First-principles data

| crystal | case | method | shortest bond length Ir-Ir [Å] | longest bond length Ir-Ir [Å] | bond length Ir-O (to the adsorbate) [Å] |
|---|---|---|---|---|---|
| bare Ir(111) surface | surface Ir atom (bonded to 9 Ir, and to O of the adsorbate; 0.1 Å above the adsorbate-free surface's top heavy atom) beside intact adsorbed tBuOH, θ = 0.98 nm⁻² | r2SCAN+rVV10 | 2.70 | 2.75 | 2.24 |